Simulation summary

- trigonal NbTaSi3C5 (P3m1, #156): DFT (LDA) atomic volume 11.6 A^3/atom
- orthorhombic ordered Cd0.25Hg0.5Zn0.25S0.25Te0.75 (Amm2, #38): Stillinger-Weber (force field) G_Hill 16.52 GPa, Hill Young's modulus EH 44.55 GPa, highest Γ-point phonon frequency of the simulation cell 380.7 cm^-1, excess enthalpy over a mechanical mixture of Amm2 Cd3ZnSTe3 and Amm2 Hg3ZnSTe3 3.774 meV atom⁻¹, Poisson's ratio (Voigt–Reuss–Hill average) 0.348, isotropic aggregate VP 3.201 km s⁻¹
- orthorhombic SbInO3 (Pnma, #62): DFT-PBEsol bulk elastic modulus 124 GPa
- trigonal BiInVF6 (P3, #143): MACE-MPA-0 (machine-learned potential) (remark: doubtful: it relaxed to a cell whose proportions differ from the given one's by over 8%) second-order elastic constant C44 7.20 GPa, Poisson's ratio (Voigt–Reuss–Hill average) 0.350, isotropic aggregate VP 3.303 km s⁻¹, vt (polycrystal) 1.586 km s⁻¹, Debye characteristic temperature from elastic data 193.3 K
- tetragonal SnInTlZnP4 (I-4, #82): DFT-PBEsol bulk elastic modulus 66 GPa
- cubic GaLaF6 (Fm-3m, #225): DFT-PBEsol atomic volume 18.6 A^3/atom
- tetragonal ordered Ni2Ge0.5Si0.5 (P4/mmm, #123): DFT-PBEsol atomic volume 12.6 A^3/atom
- monoclinic MnCu2SiS3Te (Cm, #8): DFT-PBEsol (remark: not the ground state) ΔHf -0.37 eV per atom
- monoclinic ordered Pb2MgS1.5Se1.5 (C2/m, #12): r2SCAN-L (remark: doubtful) conduction-band effective mass 0.25 m_e
- In2PbICl5 (P1): DFT-PBEsol atomic volume 30.2 A^3/atom
- triclinic Mo2Y5LaO12 (P1, #1): HISS maximum site-projected spin moment 2.032 Bohr magnetons, excess enthalpy over a mechanical mixture of R-3 Y3MoO6 and R-3 La3MoO6 7.608 meV atom⁻¹
- cubic V2WZr (Fm-3m, #225): DFT-PBEsol atomic volume 15.5 A^3/atom
- In2Al2PSb3 (R3m): GAM ΔHf 0.22 eV per atom
- tetragonal VGeO4 (I-4, #82), -1% uniaxial strain along [001]: HISS atomic volume 18.5 A^3/atom
- TiCuGaAl (Pmmm): DFT (r2SCAN) crystallographic density Dx 6.040 g/cm³, nearest-neighbor distance averaged over all atoms 2.691 Å, a-axis lattice constant 3.763 Å, unit-cell parameter b 3.849 Å, c-axis lattice parameter 3.950 Å, average of the 12 shortest interatomic distances from the Ti site 2.726 Å
- In4GaP5 (I-4): rev-vdW-DF2 atomic volume 25.2 A^3/atom